harmonic transition-state theory on rev-vdW-DF2 run on fragmentation of surface-bound Al(CH3)3 into surface-bound Al(CH3)2 and CH3 on the (10-15) face of ruthenium initially covered by 7.4 CH3/nm², surface cell area 1.35 nm² (remark: this method missed its lab check on clean surfaces' barriers; the layer rearranges into a higher form than its reference, and a lower one may exist; any barrier to entering the layer is left out; may be too fast, as any rise to the separated fragments isn't counted) finished: log10 of the unblocked reaction probability per gas-surface encounter at 300 °C (no blocking by the layer) = -0.2